First-principles data

orthorhombic Nb2O9P2 in #64; HSE06 hybrid DFT; largest sphere-integrated Nb moment magnitude: 0.46 μB; largest sphere-integrated O moment magnitude: 0.17 μB
Sc6P2Te3Se in C2/m; r2SCAN meta-GGA; orbital-resolved DOS at E_F for Sc 3d (eV⁻¹ per Sc atom): 0.69; orbital-resolved DOS at E_F for P 3p (eV⁻¹ per P atom): 0.044; orbital-resolved DOS at E_F for Te 5s (eV⁻¹ per Te atom): 0.005; orbital-resolved DOS at E_F for Te 5p (eV⁻¹ per Te atom): 0.067; orbital-resolved DOS at E_F for Se 4p (eV⁻¹ per Se atom): 0.029
Rb8Sb2Se in Immm; r2SCAN+rVV10; ratio of bulk to shear moduli (K/G): 1.92; longitudinal sound velocity: 2.51 km s⁻¹; v_t: 1.39 km s⁻¹; Debye sound velocity v_D: 1.55 km s⁻¹; Θ_D: 132 K; minimum lattice thermal conductivity κ_min: 0.24 W/m-K
Ba2Pd2Zn in C2/c; r2SCAN meta-GGA; ρ × λ (worst axis): 39.6 ×10⁻¹⁶ Ω m²
monoclinic NpAg3Se4 in #12; r2SCAN meta-GGA; Ag–Se nearest-neighbor distance: 2.66 angstrom; Np–Se nearest-neighbor distance: 2.80 angstrom
tetragonal Pt6MnNb in #123; r2SCAN meta-GGA; Mn quadrupolar coupling magnitude: 7.86 MHz; highest NQR transition frequency for Mn: 2.36 MHz
rhombohedral V6Ta7 in #166; r2SCAN meta-GGA; V–V nearest-neighbor distance: 2.48 angstrom; Ta–Ta nearest-neighbor distance: 2.55 angstrom; Ta–V nearest-neighbor distance: 2.61 angstrom
IrNb15S32 in P1; r2SCAN+rVV10; average volume per atom: 20 Å³/atom
rhombohedral TaTl6Cl12 in #148; r2SCAN+rVV10; n(Tl 6s) per atom summed over filled states: 1.9; centroid of the occupied Tl 6s PDOS (E_F = 0): -3.18 eV; n(Tl 6p) per atom summed over filled states: 0.8; n(Ta 5d) per atom summed over filled states: 3.3; n(Cl 3p) per atom summed over filled states: 5.3; centroid of the occupied Cl 3p PDOS (E_F = 0): -2.46 eV
monoclinic C7H17Br2MnNO4 in #4; r2SCAN+rVV10; calculated smallest valence-to-conduction band separation at the same k-point: 3.50 eV
monoclinic NpFr3F7 in #8; HSE06 hybrid DFT; calculated bandgap energy: 4.3 eV
orthorhombic Bi2La3Sb in #71; HSE06 hybrid DFT; calculated SOC-corrected band gap: 0.00 eV